Calculated properties

- sapphire (aluminium oxide), La incorporated on the Al sublattice adjacent to Zr incorporated on the Al sublattice (La_Al–Zr_Al), charge 0, spin 1/2, about C3 symmetry, nucleus: O with 3 Al at 1.83 to 1.98 Å and 1 Zr at 2.08 Å, 2.08 Å from the atom with the most spin, mean of 3 alike: HSE06 principal ¹⁷O hyperfine value (smallest in size) 2.95 MHz, principal ¹⁷O hyperfine value (middle in size) 3.34 MHz, principal ¹⁷O hyperfine value (largest in size) -4.99 MHz, core-polarization part of the isotropic ¹⁷O hyperfine coupling 1.29 MHz
- monoclinic zirconium oxide, vanadium incorporated on the Zr sublattice, charge -1, spin 1, about C1 symmetry, nucleus: O with 1 V at 2.02 Å and 2 Zr at 2.03 to 2.13 Å, 2.02 Å from the atom with the most spin: HSE06 principal ¹⁷O hyperfine value (smallest in size) -1.19 MHz, principal ¹⁷O hyperfine value (middle in size) 1.47 MHz, principal ¹⁷O hyperfine value (largest in size) 3.07 MHz, core-polarization part of the isotropic ¹⁷O hyperfine coupling -0.19 MHz